According to r2SCAN meta-GGA, SrNi3CuZn (P-6m2) has a density of 7.28 g/cm³, an energy above competing phases of 17 meV/atom, a cohesive energy of 3.62 eV/atom and a states at Fermi level of 0.58 per eV per atom.
According to r²SCAN+D4, GeSe (germanium monoselenide) (R$\bar{3}$m) has a density of 5.25 g/cm³. In the lab, GeSe (Pnma) shows a density of 5.6 g/cm³.
At the r2SCAN meta-GGA level, Hf$_{8}$Ni$_{9}$Sn$_{8}$O (Imm2) (NM calculation) shows a density of 10.49 g/cm³, a cohesive energy of 5.33 eV/atom and a states at Fermi level of 0.293 per eV per atom.
According to r2SCAN meta-GGA, Pt$_{3}$Cu$_{2}$Zn (Immm) has a density of 15.74 g/cm³, an energy above competing phases of 7 meV/atom, a cohesive energy of 4.72 eV/atom and a states at Fermi level of 0.38 per eV per atom.